Q: What does PBEsol give for Al₄ZnMgO₈ in Amm2, No. 38?
A: The V/N is 8.6 A^3/atom.

Q: What does r2SCAN-L give for Cd₃BeTe₂Se₂ in Cmm2, No. 35?
A: The V/N is 28.6 A^3/atom.

Task: estimate the PET-OMat-S (machine-learned potential) result for Co₂HfBGe in I4mm, No. 107.
Answer: V/N 12.2 A^3/atom

Q: What does r²SCAN give for Ga2AlAsSb2 in P1?
A: The V/N is 26.9 A^3/atom.

Task: estimate the r²SCAN result for Cu₂AgAsSe₄ in Fmm2, No. 42.
Answer: V/N 22.8 A^3/atom

Task: estimate the r²SCAN result for Al₁₀GaInN₁₀As₂ in P1, No. 1.
Answer: V/N 12.5 A^3/atom

Q: What does PBEsol give for Mg₂Ba₃ in P4/mmm, No. 123?
A: The V/N is 43.3 A^3/atom.

Q: What does HSE06+D3 give for YLiBr₄ in P2/m, No. 10?
A: The V/N is 30.4 A^3/atom.